Calculated properties

Fe2Ni9Ga [P4/mmm] by r2SCAN meta-GGA => Fe-3d N(EF) per eV per Fe atom 0.17, Ni-3d N(EF) per eV per Ni atom 0.50, Ga-4s N(EF) per eV per Ga atom 0.051, Ga-4p N(EF) per eV per Ga atom 0.18
La2NbIr4Ge3 [P-4m2] by r2SCAN meta-GGA => La-5d N(EF) per eV per La atom 0.87, La-4f N(EF) per eV per La atom 0.12, Nb-4d N(EF) per eV per Nb atom 2.08, Ir-5d N(EF) per eV per Ir atom 0.43, Ge-4s N(EF) per eV per Ge atom 0.036, Ge-4p N(EF) per eV per Ge atom 0.29
Mg5Ni3 [C2/c] by r2SCAN meta-GGA => Ni-3d N(EF) per eV per Ni atom 0.42
RuHg3F6 [P-31m] by r2SCAN meta-GGA => Hg-5d N(EF) per eV per Hg atom 0.013, Ru-4d N(EF) per eV per Ru atom 0.67, F-2p N(EF) per eV per F atom 0.047
Ag5ZnSb [P4/mmm] by r2SCAN meta-GGA => Ag-4d N(EF) per eV per Ag atom 0.058, Zn-3d N(EF) per eV per Zn atom 0.003, Sb-5s N(EF) per eV per Sb atom 0.040, Sb-5p N(EF) per eV per Sb atom 0.88
IrRuBaGe2 [I-4m2] by r2SCAN meta-GGA => Ba-5d N(EF) per eV per Ba atom 0.28, Ru-4d N(EF) per eV per Ru atom 0.66, Ir-5d N(EF) per eV per Ir atom 0.29, Ge-4s N(EF) per eV per Ge atom 0.046, Ge-4p N(EF) per eV per Ge atom 0.20
Pd3Cu2Al [Cmmm] by r2SCAN meta-GGA => Pd-4d N(EF) per eV per Pd atom 0.20, Cu-3d N(EF) per eV per Cu atom 0.11, Al-3p N(EF) per eV per Al atom 0.39
RhMgSc2 [Fm-3m] by r2SCAN meta-GGA => Sc-3d N(EF) per eV per Sc atom 0.83, Rh-4d N(EF) per eV per Rh atom 0.34
Bi2AgTeO8 [C2/m] by r2SCAN meta-GGA => Ag-4d N(EF) per eV per Ag atom 0.35, Bi-6s N(EF) per eV per Bi atom 0.30, Bi-6p N(EF) per eV per Bi atom 0.036, Te-5s N(EF) per eV per Te atom 0.023, Te-5p N(EF) per eV per Te atom 0.036, O-2p N(EF) per eV per O atom 0.26
Zn2AuMg3 [Cmmm] by r2SCAN meta-GGA => Au-5d N(EF) per eV per Au atom 0.043, Zn-3d N(EF) per eV per Zn atom 0.004
Ca2RhCu [P21/m] by r2SCAN meta-GGA => Ca-3d N(EF) per eV per Ca atom 0.25, Rh-4d N(EF) per eV per Rh atom 0.39, Cu-3d N(EF) per eV per Cu atom 0.086
Ni6MoV [Pmm2] by r2SCAN meta-GGA => V-3d N(EF) per eV per V atom 1.01, Mo-4d N(EF) per eV per Mo atom 0.99, Ni-3d N(EF) per eV per Ni atom 0.55